compound; case; method; result; expt.
B11 AgTi; +2.25% uniaxial strain along [001], other dimensions held; DFT (PBEsol); "DOS within ~0.2 eV of E_F 0.547 states/eV per atom; average electron speed at the Fermi level 3.284 10⁵ m/s; energy relative to the unstrained structure 3.986 meV atom⁻¹; tension-positive uniaxial stress 3.413 GPa"; -
fcc platinum; -; DFT (PBE); "DOS within ~0.2 eV of E_F 1.879 states/eV per atom; average electron speed at the Fermi level 4.113 10⁵ m/s; Hill-averaged shear modulus G_H 66.11 GPa; Hill-averaged Young's modulus 182.6 GPa; single-crystal elastic constant C11 324.1 GPa; single-crystal elastic constant C12 222.7 GPa"; shear modulus 64.1 GPa, Young's modulus 168 GPa (293 K), C11 346.7 GPa (cubic, single crystal), C12 250.7 GPa (cubic, single crystal)